Calculated properties

Compound; System; Theory; Remark; Smallest bond length d(O–Cu) [Å]; Maximum bond distance r_max(O–Cu) [Å]
bare, unpassivated (111) Cu₂O; "surface O atom (bonded to 4 Cu; 1.1 Å below the surface's top heavy atom; one of 4 alike)"; r2SCAN+rVV10; "another termination may be more stable; the surface is metastable, as it has a lower form"; 1.83; 1.87